According to transition-state theory on HSE06-D3(BJ)//r²SCAN+rVV10 with a ωB97M-V cluster correction, the reaction PH3(g) → PH2* + H* (dissociative adsorption) at the two atoms of one dimer (bare Si and bare Si) on 2×1-reconstructed Si(001), otherwise H-terminated (surface supercell of 2.36 nm²) (remark: r2SCAN+rVV10 missed its lab check on barriers) has a base-10 logarithm of the per-site rate (s⁻¹, per free site) of barrier crossing from the gas at 1 Torr and 400 °C of 3.7, a base-10 logarithm of the per-site rate (s⁻¹, per free site) of barrier crossing from the gas at 1 Torr and 600 °C of 3.4, a base-10 logarithm of the per-site rate (s⁻¹, per free site) of barrier crossing from the gas at 1 Torr and 800 °C of 3.3, a base-10 logarithm of the per-site rate (s⁻¹, per free site) of barrier crossing from the gas at 1 Torr and 1000 °C of 3.2, a log10[k(400 °C)/s⁻¹], starting from the adsorbed state of 6.6 and a log10[k(600 °C)/s⁻¹], starting from the adsorbed state of 7.9.

At the r²SCAN+rVV10 level, the reaction O-H* + Mo(NtBu)2(NMe2)2 → O-Mo(NtBu)2(NMe2)* + HNMe2 (Mo(NtBu)2(NMe2)2 = bis(tert-butylimido)bis(dimethylamido)molybdenum) at a full inhibitor layer of (dimethylamino)trimethylsilane (bound by SiMe3(NMe2) + H* → SiC3H9* + C2H7N; 2.7 per nm²) on a-Al2O3 (7.2 OH/nm²) (supercell area of 1.11 nm²) (remark: one patch of a glass that a learned potential made; the slab has a lower form) shows a Bader charge of the reacting O atom at the transition state of -1.48 e, a Bader charge of the reacting H atom at the transition state of 0.57 e, a Bader charge of the reacting Mo atom at the transition state of 2.29 e and a Bader charge of the reacting N atom at the transition state of -1.21 e.

According to HSE06 on r²SCAN+rVV10 geometries, wurtzite AlN with Ca on 8.33% of the cation sites and Zr on 8.33% of the cation sites ((0001) film at +1% biaxial strain, one quasi-random Al40Ca4Zr4N48 cell) (remark: this method missed its lab check) has a calculated VBM–CBM gap (counting any defect levels) of 3.5 eV.

At the r²SCAN+rVV10//rev-vdW-DF2 level, the reaction 3 Pt(MeCp)(CH3)3(g) + SiHCl3(g) → Pt3Si(s) + 3 cyclo[C(CH2)CHCHCHCH](g) + 2 C2H4(g) + 5 CH4(g) + 3 HCl(g) (remark: this method missed its lab check, putting depositions too far uphill) shows a ΔE_rxn (electronic) of -0.39 eV, a reaction free energy ΔG(T = 200 °C, p_i = 1 bar for each gas) of -6.58 eV, a reaction free energy ΔG(T = 300 °C, p_i = 1 bar for each gas) of -7.73 eV and a reaction free energy ΔG(T = 400 °C, p_i = 1 bar for each gas) of -8.87 eV.

According to HSE06 on r²SCAN geometries, an O atom (bonded to 4 Zn at 1.91 to 2.07 Å) in InGaZnO4 in the amorphous state (defect-free, melt-quenched sample 6) (remark: such values missed their lab check; a learned potential made the glass) has an oxygen-17 quadrupolar coupling C_Q of 2.83 MHz.

According to LDA on r²SCAN+rVV10 geometries, a free-standing Hf0.5Zr0.5O2 slab (parent phase: polar orthorhombic Pca21, orientation: (101), cation layers: 8) (polarized along c, alternating planes of hafnium and zirconium, 1 oxygen per 37 Å² of each face exchanged for 2 fluorine apiece) (remark: not checked against measurements; includes the effect of the field from its faces' net charge; it may have no barrier to the lower form; only metastable) has a slab excess energy over the bulk crystal and isolated HF and H2O at 0 K, divided by the combined area of both faces of 0.656 J/m², a relative energy (references: monoclinic P21/c bulk, free HF and free H2O, 0 K) of 231.7 meV per cation and a ΔE per O → 2 F exchange vs. the bare slab (HF in, H2O out, negative if favorable) of -3.215 eV.

According to rev-vdW-DF2//r²SCAN+rVV10, Sn(NMe2)4 adsorbed on bare α-quartz SiO2(0001), closed by siloxane bridges (molecular adsorbate, areal density 0.70 nm⁻²) (remark: not checked against measurements) has an E_slab+ads − E_slab − E_ads,free of -0.60 eV.

According to LAK on r²SCAN geometries, a Zn atom (bonded to 5 O; 3.55 Å from the defect) at an O vacancy (charge 0; the missing O was bonded to 2 In, 1 Ga and 1 Zn; nearest metals Ga at 1.7 Å, Zn at 1.7 Å, In at 2.5 Å, In at 3.0 Å and Ga at 3.5 Å) in a-InGaZnO (In:Ga:Zn = 5:1:3) (remark: such values missed their lab check; a learned potential made the glass) has a ⁶⁷Zn C_Q of -12.1 MHz.

According to r2SCAN, Zr-substituted ZnO (P63mc, Zn-site dopant fraction 6.25%, dopant concentration 2.6×10²¹ cm⁻³) (neutral dopants in a periodic supercell, lattice constants fixed at the undoped r2SCAN values, 3m site symmetry) (remark: not checked against measurements) has a ⟨d_NN⟩ around Zr of 1.985 Å, a shortest Zr nearest-neighbor distance of 1.983 Å, a longest bond distance from Zr to its first coordination shell of 1.985 Å, a Zr off-centering distance of 0.16 Å and a mean undoped-host bond length at the substitution site of 1.973 Å.

According to LAK on r²SCAN geometries, an In atom (neighbours O at 2.08, 2.20, 2.25, 2.32, 2.33 and 2.34 Å; nearest metal Ga at 3.04 Å; 4.57 Å from the defect) at an O vacancy (charge +1; the missing O was bonded to 2 In and 2 Ga; nearest metals Ga at 1.9 Å, In at 2.3 Å, Ga at 2.5 Å, In at 2.8 Å and In at 3.6 Å) in a-InGaZnO (In:Ga:Zn = 2:3:1) (remark: a learned potential made the glass; it may ionize in a larger cell; this form is never the stable one in HSE06) has an integrated s spin density within the atom's PAW sphere of 0.002 electrons, an atomic p spin population (PAW sphere) of 0.001 electrons and a d-orbital spin population in the atom's PAW sphere of 0.000 electrons.

At the r2SCAN level, an In atom (bonded to 5 O; 3.89 Å from the defect) at an O vacancy holding one H (charge -1; as H on metal; the missing O was bonded to 4 In; nearest metals In at 2.0 Å, In at 2.1 Å, In at 2.2 Å, In at 2.8 Å and Ga at 3.3 Å) in amorphous In-Ga mixed oxide with a molar In-to-Ga ratio of 1:2 (remark: not checked against measurements; a learned potential made the glass; metals trap two of the electrons, and in HSE06 such forms are almost never as stable as charge +1; without the cell's charged background, about 0.2 eV higher per unit of positive charge; with the core hole its sign may differ) shows an initial-state In 1s core-level shift (CLS) from the mean In binding energy in the defect-free film of -0.17 eV and an initial-state contribution to the In 1s binding energy shift, referenced to the same atom with no defect present of -0.16 eV.

At the r2SCAN level, the defect pair of aluminum and off-center fluorine, each replacing one molybdenum atom, in cubic Mo in Im-3m (cell with 108 lattice sites, actual separation 1.91 Å, nominal site separation 3.15 Å, 4 bridging host atoms, F 4-fold coordinated to Mo) (remark: this method missed its lab check on indium's pairs in Cu and Ag; may include binding to the vacancy beside F) shows a binding energy (positive for attraction) of 0.076 eV.